Simulation summary

CuTaO3 in R-3c by r2SCAN+U → crystallographic density D_x 8.78 g/cm³, energy above the convex hull of competing phases 47 meV/atom
Ta3InC2 in P63/mmc by r²SCAN → crystallographic density D_x 13.51 g/cm³, atomization energy per atom 7.48 eV atom⁻¹, DOS at E_F 0.107 per eV per atom
Ni4Si3As in Pm by r²SCAN → crystallographic density D_x 6.57 g/cm³, energy above the convex hull of competing phases 56 meV/atom, DOS at E_F 0.36 per eV per atom
zincblende MgSe in F-43m by r2SCAN+rVV10 → crystallographic density D_x 3.29 g/cm³, energy above the convex hull of competing phases 24 meV/atom, atomization energy per atom 3.71 eV atom⁻¹; vs observed: MgSe (cubic): density = 4.2 g/cm³; MgSe (phase not stated): cohesive energy = 662 kJ/mol (heats of formation)
rhombohedral ordered Ba0.5Sr0.5SbO3 in R3 by r²SCAN → crystallographic density D_x 6.30 g/cm³, energy above the convex hull of competing phases 123 meV/atom, atomization energy per atom 4.75 eV atom⁻¹
W10Mo5Tc3PbSb in Amm2 by r2SCAN+rVV10 → crystallographic density D_x 14.67 g/cm³, energy above the convex hull of competing phases 47 meV/atom, atomization energy per atom 6.96 eV atom⁻¹, DOS at E_F 0.46 per eV per atom
tetragonal ordered Rb0.5Li0.5MnAs in P4/nmm by r²SCAN → crystallographic density D_x 4.34 g/cm³, energy above the convex hull of competing phases 6 meV/atom, atomization energy per atom 3.10 eV atom⁻¹
Fe2VSi in Ama2 by r²SCAN → crystallographic density D_x 6.72 g/cm³, energy above the convex hull of competing phases 126 meV/atom, atomization energy per atom 4.90 eV atom⁻¹, DOS at E_F 0.79 per eV per atom
tetragonal Mo4Cu2Sr3O16 in P-4 by r2SCAN+U → crystallographic density D_x 4.85 g/cm³, energy above the convex hull of competing phases 67 meV/atom
PdPt5 in C2/m by r²SCAN → crystallographic density D_x 19.66 g/cm³, energy above the convex hull of competing phases 3 meV/atom, atomization energy per atom 5.43 eV atom⁻¹, DOS at E_F 1.73 per eV per atom
rhombohedral PbLi2TeO6 in R3 by r2SCAN+rVV10 → crystallographic density D_x 6.84 g/cm³, energy above the convex hull of competing phases -2 meV/atom, atomization energy per atom 4.10 eV atom⁻¹
RbScI3 in P63/mmc by r2SCAN+rVV10 → crystallographic density D_x 4.37 g/cm³, energy above the convex hull of competing phases 7 meV/atom, atomization energy per atom 3.35 eV atom⁻¹
Zn12TiS13 in I-4 by HSE06 → crystallographic density D_x 3.94 g/cm³, energy above the convex hull of competing phases 38 meV/atom
orthorhombic BiNiLa3 in Pnma by r²SCAN → crystallographic density D_x 7.31 g/cm³, energy above the convex hull of competing phases -23 meV/atom, atomization energy per atom 4.43 eV atom⁻¹, DOS at E_F 0.28 per eV per atom
cubic GaPdGe in F-43m by r²SCAN → crystallographic density D_x 7.83 g/cm³, atomization energy per atom 3.92 eV atom⁻¹, DOS at E_F 0.299 per eV per atom
monoclinic BeS in Cc by r²SCAN → crystallographic density D_x 2.23 g/cm³, energy above the convex hull of competing phases 74 meV/atom, atomization energy per atom 4.52 eV atom⁻¹; vs observed: BeS (F-43m): cohesive energy = 824 kJ/mol, or 4.27 eV per atom (heats of formation); BeS (cubic, F-43m): density = 2.36 g/cm³ (298 K)
orthorhombic NbTaC in Pmc21 by r²SCAN → crystallographic density D_x 11.36 g/cm³, energy above the convex hull of competing phases 13 meV/atom, atomization energy per atom 7.98 eV atom⁻¹, DOS at E_F 0.19 per eV per atom
trigonal Pd2NiTe3Se3 in P31m by r2SCAN+rVV10 → crystallographic density D_x 7.70 g/cm³, energy above the convex hull of competing phases 26 meV/atom, atomization energy per atom 3.59 eV atom⁻¹, DOS at E_F 0.38 per eV per atom
orthorhombic ordered Cd0.75Zn0.25O in Pmn21 by r²SCAN → crystallographic density D_x 7.59 g/cm³, energy above the convex hull of competing phases 33 meV/atom, atomization energy per atom 3.32 eV atom⁻¹, DOS at E_F 0.01 per eV per atom
tetragonal InIrTi2 in P4/nmm by PBEsol → crystallographic density D_x 9.91 g/cm³, energy above the convex hull of competing phases 82 meV/atom, DOS at E_F 0.72 per eV per atom
cubic In4Rh3RuNi4Mg4 in P-43m by r²SCAN → crystallographic density D_x 8.31 g/cm³, energy above the convex hull of competing phases 30 meV/atom, atomization energy per atom 3.92 eV atom⁻¹, DOS at E_F 0.36 per eV per atom
monoclinic Be7HgTe8 in Pm by r²SCAN → crystallographic density D_x 5.53 g/cm³, energy above the convex hull of competing phases 38 meV/atom, atomization energy per atom 3.22 eV atom⁻¹
tetragonal Y4SiTe4 in I4/m by r²SCAN → crystallographic density D_x 5.19 g/cm³, energy above the convex hull of competing phases 156 meV/atom, atomization energy per atom 4.73 eV atom⁻¹, DOS at E_F 0.31 per eV per atom
orthorhombic Os3Ti2Si in Cmmm by PBEsol → crystallographic density D_x 14.00 g/cm³, energy above the convex hull of competing phases 19 meV/atom, DOS at E_F 0.12 per eV per atom